Within r2SCAN+rVV10//rev-vdW-DF2, atomic H adsorbed on Ru(10-15) precovered with 1.8 dmbd per nm² (1.69 nm² cell, dmbd: 2,3-dimethylbutadiene) (remark: the same calculation in rev-vdW-DF2 missed its lab check on clean surfaces; the clean surface's cell may differ in width) is found to have a change in adsorption energy relative to the clean surface (positive = weaker binding) of -0.02 eV.